Simulation summary

1. TiAlN2 (I41/amd), Pd migration by the vacancy mechanism, an ordered alloy, on N's site, paired with a vacancy of N: PBEsol on r2SCAN geometries (remark: the same calculation in r2SCAN missed its lab check) activation energy of diffusion at a fixed vacancy concentration 2.63 eV
2. wurtzite ZnO, Re-for-Zn substitution, charge +3, spin 1, about C3v symmetry, nucleus: Zn with 4 O at 1.95 to 2.09 Å, 3.46 Å from the atom with the most spin, mean of 3 alike: HSE06 (remark: the isotropic part lacks core polarization) principal ⁶⁷Zn hyperfine value (smallest in size) 3.83 MHz, principal ⁶⁷Zn hyperfine value (middle in size) 3.92 MHz, principal ⁶⁷Zn hyperfine value (largest in size) 5.05 MHz
3. the gas-phase oxygen transfer RuCl4 + N2O → RuOCl4 + N2: r2SCAN-D4//ωB97X-D3(BJ) (remark: the same calculation in ωB97M-V missed its lab check on transition metals' reaction enthalpies; a ground state's spin is unsure) reaction enthalpy at 298 K -141.1 kJ/mol
4. zinc-blende GaAs, Sᵢ diffusion, path: the lowest for long-range travel, charge 0: HSE06 (remark: the same calculation in r2SCAN missed its lab check) migration volume (positive if pressure raises the barrier) 3.3 Å³, slope of the migration barrier with tensile biaxial strain in the (001) plane (minimum over orientations) -40 meV/%, slope of the migration barrier with tensile biaxial strain in the (001) plane (maximum over orientations) 29 meV/%, slope of the migration barrier with tensile strain under uniaxial stress along [110] (minimum over orientations) -42 meV/%, slope of the migration barrier with tensile strain under uniaxial stress along [110] (maximum over orientations) 70 meV/%
5. Si (P63/mmc), (10-10) surface, hexagonal-diamond structure, 19.9 Å slab, relaxed in the 1×1 cell, cut between atomic planes 2.21 Å apart, for the Si atom 0.53 Å below the outermost atom: r2SCAN outward displacement from the bulk site -0.46 Å, lateral displacement from the bulk site 0.26 Å, Bader charge -0.51 e, shortest Si-Si distance 2.222 Å
6. RuO₂ (P4₂/mnm), F interstitial, most stable site, F next to 3 Ru and 4 O, host O displaced off the lattice sites, F taken from F₂ gas: r2SCAN (remark: not checked against measurements; run without spin, though r2SCAN would give the crystal moments) solution energy (without zero-point energy) 1.75 eV, solution energy (with zero-point energy) 1.79 eV
7. As vacancy near the interface of pseudomorphic In₀.₅Ga₀.₅As on InP(001), 9.6 Å deep in In₀.₅Ga₀.₅As from interface 2, site coordinated by 2 Ga and 2 In: HSE06 (remark: one site in one model; one charge is only metastable; the defect moves or rebonds away from this site; not converged with the cell's size; this method missed its lab check) transition level above valence band of In0.5Ga0.5As (-1/-3) 1.05 eV, transition level below conduction band of In0.5Ga0.5As (-1/-3) -0.54 eV, transition level above valence band of InP (-1/-3) 1.52 eV, transition level below conduction band of InP (-1/-3) -0.19 eV, transition level above valence band of In0.5Ga0.5As (-2/-3) 0.96 eV, transition level below conduction band of In0.5Ga0.5As (-2/-3) -0.44 eV
8. (101) surface of α-cristobalite SiO₂ with 4.9 Q³ silanols/nm², band of the free O-H stretch of weakly hydrogen-bonded OH2 bonded to Y (one mode per cell) at the reacting site after the step Y-O-H* + HfCl4 → Y-O-HfCl3* + HCl (earlier: YCp3 binds at O-H and loses Cp as CpH, then H2O replaces the grafted group's Cp with OH, releasing CpH (twice)), cell covering 1.6 square nanometres: PBEsol (remark: such values missed their lab check in r2SCAN+rVV10; another conformer than in r2SCAN+rVV10; one OH had gained or lost an atom beforehand, which the equation doesn't show; the product may have lower forms) harmonic wavenumber 3429 cm-1
9. amorphous In-Ga-Zn oxide (In:Ga:Zn = 2:1:2), Ga atom (bonded to 5 O at 1.86 to 2.33 Å), defect-free, quenched sample 5: LAK on r2SCAN geometries (remark: such values missed their lab check; a learned potential made the glass; the sign means little, as η is near 1) quadrupole coupling C_Q of ⁷¹Ga 15.9 MHz
10. gaseous SiF(NH3), name: amminefluorosilicon: binary-encounter-Bethe (BEB) theory on G0W0 levels//ωB97X-D3(BJ) (remark: this method missed its lab check) peak total electron-impact ionization cross section 8.45 Å²
11. GaN (P63mc) with Zr on 6.25% of the Ga sites (2.7×10²¹ cm⁻³), periodic array of neutral dopants, at the undoped r2SCAN lattice, no spin-orbit coupling: LAK on r2SCAN geometries (remark: not checked against measurements; dopant states pin the Fermi level, so the carrier count is an estimate) mean energy of the third-lowest majority-spin Zr d level in the conduction band (above the valence band edge) 5.01 eV, bottom of the third-lowest majority-spin Zr d level in the conduction band (above the valence band edge) 4.16 eV, top of the third-lowest majority-spin Zr d level in the conduction band (above the valence band edge) 5.89 eV, filling of the third-lowest majority-spin Zr d level in the conduction band 2 %, share on Zr of the third-lowest majority-spin Zr d level in the conduction band 47 %
12. oxidative addition of GeH₄ to Rh(C₂H₄)₂(acac) in the gas phase, giving RhH(C₂H₄)₂(GeH₃)(acac), acac: acetylacetonate: ωB97X-D3(BJ) Hirshfeld charge on the Rh in the first reactant 0.36 e, Ge-H distance (reacting bond in the second reactant) 1.53 Å, Ge-H Mayer bond order (reacting bond in the second reactant) 0.96, Hirshfeld charge on the Ge in the second reactant 0.24 e
13. gas-phase protolysis Pt(MeCp)(CH3)3 + PH3 → Pt(MeCp)(CH3)2(PH2) + CH4: ωB97X-D3(BJ) activation entropy at 298 K and 1 bar (from separated reactants, singlet path) -157.3 J/(mol K), zero-point contribution to the activation enthalpy (from separated reactants, singlet path) 0.5 kJ/mol
14. rutile GeO2 (P42/mnm), Pt on Ge's site, charge +1, spin 1/2, about D2h symmetry, nucleus: Ge with 6 O at 1.85 to 1.92 Å, 3.48 Å from the atom with the most spin, mean of 4 alike: r2SCAN on HSE06 geometries (remark: the isotropic part lacks core polarization) isotropic ⁷³Ge hyperfine coupling a 2.18 MHz, axial ⁷³Ge hyperfine coupling b (A∥ = a + 2b) -0.04 MHz
15. bixbyite In₂O₃ (Ia3̄), complex of a Zn-for-In substitution and a H interstitial, at the In site with 6 O neighbors (average distance 2.19 Å), spin moment 1 μB in the +1 charge state and 0 μB in the 0 charge state, with the 0 charge state in a metastable structure: r2SCAN mass-weighted displacement ΔQ between the charge states (+1/0) 1.29 amu^½ Å, largest displacement of an atom between the charge states (+1/0) 0.09 Å
16. InGaZnO4 (R3m) with Ta on 11.1% of the Ga sites (1.4×10²¹ cm⁻³), crystal with Ga and Zn in separate layers, periodic array of neutral dopants, at the undoped r2SCAN lattice, site symmetry m, no spin-orbit coupling: r2SCAN (remark: not checked against measurements; another form is close in energy, and other methods may prefer it) number of free electrons per dopant 2
17. 3C-SiC (F-43m), La on C's site, charge +3, La relaxed off the site: r2SCAN + T-matrix (remark: not checked against measurements; the defect's scattering is probably a little low; a charged defect's resonance can depend on the cell's size) lowest resonant phonon-scattering frequency (sharp or broad, from the scattering phase shifts) 3.0 THz
18. the gas-phase ligand exchange AlH2(C2H5) + SiH4 → AlH3 + SiH3CH2CH3: transition-state theory with Eckart tunneling on PW6B95-D3(BJ)//ωB97X-D3(BJ) (remark: not checked against measurements) log10 of the rate constant in cm³ molecule⁻¹ s⁻¹ (100 °C, high-pressure limit) -25.3, log10 of the rate constant in cm³ molecule⁻¹ s⁻¹ (200 °C, high-pressure limit) -22.8, log10 of the rate constant in cm³ molecule⁻¹ s⁻¹ (300 °C, high-pressure limit) -21.2, log10 of the rate constant in cm³ molecule⁻¹ s⁻¹ (400 °C, high-pressure limit) -20.0
19. the reaction MoCl4* + SiI3* → MoCl3* + SiClI3* on Mo/Si-terminated tetragonal MoSi2(110): rev-vdW-DF2 (remark: this method puts whole depositions too far uphill) reaction energy (each species adsorbed separately) 0.90 eV
20. vacant O site near the interface of the Hf₀.₅Zr₀.₅O₂/SiO₂ stack on the (001) face of Si, 2.2 Å into amorphous SiO₂ from interface 4, the lower (001) face of Si against SiO₂, site bonded to 2 Si: r2SCAN (remark: one site in one model; shallow levels aren't counted) stable charge across the gap of Si 0.00 e
21. bare tetragonal SrTiO3(001), SrO-ended, ordered monolayer of the phosphonic acid C10H6F17O3P (R-PO(OH)2 → RPO3H* + H*, R = 1H,1H,2H,2H-perfluorodecyl, H* on a surface anion), areal density 1.65 nm⁻², 1-molecule supercell: rev-vdW-DF2 (remark: this kind of calculation missed its lab check; such changes were mostly too negative; protons moved, so the layer isn't quite the equation's product) change in work function on coating (the step in the vacuum level, with no band bending) 2.16 eV
22. monoclinic ZrO2 (P21/c), S on O's site, charge +1, spin 1/2, on the O site with 3 Zr at a mean 2.09 Å, about C1 symmetry, nucleus: S with 2 O at 2.34 to 2.60 Å and 4 Zr at 2.45 to 2.94 Å, part of the defect and with the most spin: r2SCAN on HSE06 geometries (remark: this charge is never the stable one) quadrupole coupling eQVzz/h of ³³S -29.9 MHz, net spin on the atom (in its Voronoi cell) 0.530 electrons
23. Ru(0001), with a quarter layer of O in hcp hollows (2×2), N atom (bonded to H, C and Si; donating an H bond to O; one of 2 alike) of intact adsorbed SiH2(NHtBu)2, coverage 0.57 per nm²: r2SCAN ΔSCF on r2SCAN+rVV10 geometries (remark: not checked against measurements; at best metastable, as a reacted form is lower) core-level N 1s binding-energy shift (relative to N bonded to H, C and Si in gaseous SiH2(NHtBu)2, after adding the adsorbate-free surface's work function) -0.55 eV, initial-state part of the N 1s shift (relative to N bonded to H, C and Si in gaseous SiH2(NHtBu)2, after adding the adsorbate-free surface's work function) 1.40 eV, final-state (screening) part of the N 1s shift (relative to N bonded to H, C and Si in gaseous SiH2(NHtBu)2, after adding the adsorbate-free surface's work function) -1.95 eV
24. glassy Nb₂O₅, reaction Nb-O + HCl → Nb-Cl + H-O of one molecule with one Nb-O bond, one scissile bond of 1.79 Å selected for a low-lying transition state, with 6 O around the target Nb and 2 Nb around the leaving O, whose other bond is at 144° to it: r2SCAN+rVV10 (remark: this method missed its lab check on reaction energies; a learned potential made the glass; other bonds change too; the search is unsure in glasses with a metal; the molecule falls apart with no barrier; the attacked bond doesn't fully break) free energy of reaction (each gas at 1 bar, 25 °C) -0.18 eV, free energy of reaction (each gas at 1 bar, 400 °C) 0.40 eV, free energy of reaction (each gas at 1 bar, 900 °C) 1.15 eV
25. amorphous In-Ga oxide (In:Ga = 2:1), O atom (bonded to 2 In and 2 Ga; 2.88 Å from the defect) at interstitial H (charge -1; as a hydroxyl; nearest metals Ga at 2.5 Å, In at 2.7 Å, In at 2.8 Å, In at 3.0 Å and In at 3.1 Å): HSE06 on r2SCAN geometries (remark: such values missed their lab check; a learned potential made the glass; it may ionize in a larger cell; metals trap two of the electrons, and in HSE06 such forms are almost never as stable as charge +1; includes a lasting rearrangement of the glass) quadrupole coupling C_Q of ¹⁷O 1.76 MHz
26. Pt (Fm3̄m), substitutional Al on the Pt site at the 1/2⟨110⟩ 60° dislocation, slip vector 1/2⟨110⟩ on (111), line sense along ⟨110⟩, one defect per 8.3 Å of dislocation length: PBEsol (remark: the same calculation in r2SCAN missed its lab check in other metals; only the best place tried, as it's hardly bound or is repelled) binding energy to the dislocation (positive if they attract) 0.02 eV
27. wurtzite GaN, complex of a Cd-for-Ga substitution and a vacant N site, charge state +2: r2SCAN (remark: such values missed their lab check, which had only other elements) initial-state Ga 2p binding-energy shift from the perfect crystal (mean over 2 atoms 2.8 Å from the defect's centre) 1.79 eV, initial-state Ga 2p binding-energy shift from the perfect crystal (one atom 2.9 Å from the defect's centre) 1.70 eV, initial-state Ga 2p binding-energy shift from the perfect crystal (one atom 3.8 Å from the defect's centre) 0.42 eV, initial-state Ga 2p binding-energy shift from the perfect crystal (mean over 2 atoms 4.0 Å from the defect's centre) 0.41 eV
28. a-InGaZnO₄ (cooling rate 3 K/ps), Ga atom (bonded to 4 O; 3.60 Å from the defect) at an O vacancy (charge +2; the missing O was bonded to 1 Ga and 2 Zn; nearest metals Zn at 2.1 Å, Ga at 2.1 Å, Zn at 2.9 Å, In at 2.9 Å and Ga at 3.1 Å): r2SCAN (remark: such values missed their lab check; a learned potential made the glass; includes a lasting rearrangement of the glass) quadrupole coupling C_Q of ⁷¹Ga -20.7 MHz, field-gradient asymmetry η 0.15
29. Ru interstitial in a-La₂Hf₂O₇, +3 charge state, Fermi level at the middle of the gap, averaged over supercells using the most stable site in each: PBEsol on r2SCAN geometries (remark: not checked against measurements; a learned potential made the glass; the glass settled further in some cells) solution energy (against bulk Ru) 3.87 eV, solution energy (against a free Ru atom) -3.90 eV
30. diamond-cubic Ge, N–vacancy pair, at the measured lattice, charge -2, spin 1/2, about Cs symmetry, nucleus: Ge with 4 Ge at 2.45 to 2.49 Å, 4.33 Å from the atom with the most spin, mean of 2 alike: PBEsol on HSE06 geometries (remark: probably depends on the cell's size; sensitive to the k-mesh; the isotropic part lacks core polarization) isotropic ⁷³Ge hyperfine coupling a -7.62 MHz, axial ⁷³Ge hyperfine coupling b (A∥ = a + 2b) -1.75 MHz
31. amorphous In-Zn oxide (In:Zn = 1:3), O atom (neighbours Zn at 1.90 Å (which has 4 O), Zn at 1.98 Å (4 O), Zn at 2.04 Å (4 O), Zn at 2.05 Å (5 O)), defect-free, quenched sample 5, 1 eV broadening, energy scale calibrated to ZnO's measured peak: LAK with a full core hole on r2SCAN geometries (remark: not checked against measurements; a learned potential made the glass) peak cross-section of the O K-edge absorption (1st of 4 peaks) 1.08 Mb, peak cross-section of the O K-edge absorption (2nd of 4 peaks) 0.55 Mb, peak cross-section of the O K-edge absorption (3rd of 4 peaks) 0.48 Mb, peak cross-section of the O K-edge absorption (4th of 4 peaks) 0.43 Mb
32. unsupported 6-cation-layer Hf₀.₅Zr₀.₅O₂ (1̄11) slab cleaved from the monoclinic P21/c phase, alternating Hf and Zr planes, bare slab, 1 Ca replacing Hf plus 1 O vacancy per 44 Å² in-plane cell, dopants one cation layer below the surface: one-shot HSE06 on r2SCAN+rVV10 orbitals and geometries (remark: the same calculation in r2SCAN+rVV10 missed its lab check; includes a move of the O vacancy to the surface) segregation energy from the film's middle (negative if favorable) -0.897 eV per Ca